{"formula": "La3Pt2NiIn3", "sg": "P31m", "case": "neutral point defect Vac_Pt, 27-atom supercell, referenced to the pure elements", "xc": "hybrid DFT (HSE06)", "remark": "doubtful: it includes the strain energy of another functional's geometry", "E_form [eV]": 2.50}
{"formula": "ScZrRu2", "sg": "Fm-3m", "case": "neutral point defect Vac_Ru, 32-atom supercell, referenced to the pure elements", "xc": "PET-OMAD-S (machine-learned potential)", "E_form [eV]": 1.88}
{"formula": "Mg6Ag2Ga", "sg": "P-3m1", "case": "neutral point defect Ga_Ag, 36-atom supercell, referenced to the pure elements", "xc": "DFT (r2SCAN)", "E_form [eV]": 0.24}
{"formula": "GaSi3C3N", "sg": "Pm", "case": "neutral point defect Vac_C (site 3 of 3), 32-atom supercell, referenced to the pure elements", "xc": "hybrid DFT (HSE06)", "remark": "doubtful: it includes the strain energy of another functional's geometry", "E_form [eV]": 5.24}
{"formula": "ordered Zr3Ga0.5Al0.5", "sg": "P-6m2", "case": "neutral point defect Vac_Zr (site 1 of 2), 24-atom supercell, referenced to the pure elements", "xc": "mBEEF", "remark": "doubtful: it includes the strain energy of another functional's geometry", "E_form [eV]": 1.90}
{"formula": "rock-salt ZnO", "sg": "Fm-3m", "case": "neutral Zn vacancy, 32-atom cell, Zn-rich", "xc": "mBEEF", "remark": "doubtful: it includes the strain energy of another functional's geometry", "E_form [eV]": 3.91}
{"formula": "Ti7Co3", "sg": "P6_3mc", "case": "neutral point defect Ti_i, 40-atom simulation cell, Ti-rich chemical potentials", "xc": "SevenNet-l3i5 (machine-learned potential)", "E_form [eV]": 1.75}
{"formula": "SrHfB2C2", "sg": "P-3m1", "case": "neutral point defect Vac_C, 24-atom supercell, referenced to the pure elements", "xc": "PET-OMAD-S (machine-learned potential)", "E_form [eV]": 2.77}
{"formula": "ordered Sn0.5Ge0.125Si0.375", "sg": "Amm2", "case": "neutral point defect F_i, 32-atom supercell, referenced to the pure elements", "xc": "PET-MAD-S 1.6+D3(BJ) (machine-learned potential)", "E_form [eV]": -2.57}
{"formula": "VZn3Ga3", "sg": "R-3m", "case": "neutral point defect Va_V, 28-atom supercell, referenced to the pure elements", "xc": "hybrid DFT (HSE06)", "remark": "doubtful: it includes the strain energy of another functional's geometry", "E_form [eV]": 2.49}
{"formula": "Ca4InSb", "sg": "P4/mmm", "case": "neutral point defect Vac_In, 24-atom supercell, referenced to the pure elements", "xc": "DFT (LDA)", "E_form [eV]": 2.45}
{"formula": "MgVPd14", "sg": "P4/mmm", "case": "neutral Mg-on-Pd antisite (site 1 of 5), 32-atom cell, from the pure elements", "xc": "DFT-PBEsol", "E_form [eV]": -1.55}
{"formula": "Y2CoNiB2N2", "sg": "P-4m2", "case": "neutral point defect Vac_Y, 32-atom supercell, referenced to the pure elements", "xc": "MACE-MPA-0 (machine-learned potential)", "E_form [eV]": 4.33}
{"formula": "Cs2NaAlF6", "sg": "Fm-3m", "case": "neutral point defect Na_Al, 40-atom supercell, referenced to the pure elements", "xc": "SevenNet-0 (machine-learned potential)", "E_form [eV]": 8.50}
{"formula": "Cd5ZnSTe5", "sg": "Pmm2", "case": "neutral point defect Cd_i, 24-atom supercell, referenced to the pure elements", "xc": "r2SCAN+rVV10", "remark": "doubtful: it includes the strain energy of another functional's geometry", "E_form [eV]": 1.87}
{"formula": "Tl2PbZrS4", "sg": "C2/c", "case": "neutral point defect Li_i, 32-atom supercell, referenced to the pure elements", "xc": "optB88-vdW", "remark": "doubtful: it includes the strain energy of another functional's geometry", "E_form [eV]": 0.07}